Calculated properties

HSE06-D3(BJ)//r2SCAN+rVV10 gives the reaction Zn* + F* + Al(CH3)3(g) → Zn(CH3)* + AlF(CH3)2(g) at the added Zn atom (originally bonded to 5 F) on ZnF2(110) with one added ZnF2 unit (1.65 nm² cell) (remark: not checked against measurements) a reaction energy for uptake of the ligand of -0.94 eV.

r2SCAN meta-GGA gives bulk InAs (F-43m) in which Y substitutes for 6.25% of the In (N_Y = 1.1×10²¹ cm⁻³) (host at its undoped r2SCAN+rVV10 lattice constants, with regularly spaced neutral dopants) (remark: not checked against measurements) a ⟨Δa/a⟩ expected on full cell relaxation of 0.406 %, a dopant-induced linear strain normalized to dopant density of 3.66 Å^3 and a calculated strain-only band gap change ΔEg on doping of -0.067 eV.

r2SCAN+rVV10 predicts that a vacuum-separated ZrO2 (001) slab containing 6 cation planes and constructed from the non-centrosymmetric orthorhombic structure (space group Pca2_1) (polar c axis, 1×2 supercell, 1 F⁻ adsorbed on the positive surface and as many O replaced by F on the negative surface per 53 Å² cell) (remark: the same calculation in HSE06 missed its lab check; the k-mesh can miss a band edge) has an ionisation potential from the bulk valence band maximum at the positively polarised face of 8.23 eV and an ionization energy from the bulk VBM at the negative polar surface of 7.77 eV.

DD-RSH-CAM gives interstitial Pd in B-Ta2O5 in C2/c (remark: a lower state may be missing; less sure for a partly filled d or f shell; this method missed its lab check) a (+2/+1) thermodynamic transition level above the valence band edge of 3.41 eV, a (+2/+1) thermodynamic transition level below the conduction band edge of 2.24 eV, a (+1/0) thermodynamic transition level above the valence band edge of 3.90 eV and a (+1/0) thermodynamic transition level below the conduction band edge of 1.75 eV.